Computed values

Y$_{4}$BiAsTe$_{2}$ [P2/m] | r2SCAN+rVV10 | average volume of yttrium atoms by Bader partitioning: 16.9 Å^3 | average volume of bismuth atoms by Bader partitioning: 41.8 Å^3 | average volume of arsenic atoms by Bader partitioning: 35.5 Å^3 | average volume of tellurium atoms by Bader partitioning: 41.3 Å^3
ZrPtCuSi$_{2}$ [I-4m2] | DFT (r2SCAN) | average volume of zirconium atoms by Bader partitioning: 14.5 Å^3 | average volume of platinum atoms by Bader partitioning: 21.6 Å^3 | average volume of copper atoms by Bader partitioning: 11.7 Å^3 | average volume of silicon atoms by Bader partitioning: 13.9 Å^3
Ca$_{2}$Ni$_{3}$GaSi$_{4}$ [P-4m2] | DFT (r2SCAN) | average volume of calcium atoms by Bader partitioning: 12.4 Å^3 | average volume of nickel atoms by Bader partitioning: 15.6 Å^3 | average volume of gallium atoms by Bader partitioning: 15.6 Å^3 | average volume of silicon atoms by Bader partitioning: 16.9 Å^3
ordered In$_{0.3}$Ga$_{0.7}$ [C2/m] | DFT (r2SCAN) | average volume of indium atoms by Bader partitioning: 24.3 Å^3 | average volume of gallium atoms by Bader partitioning: 19.8 Å^3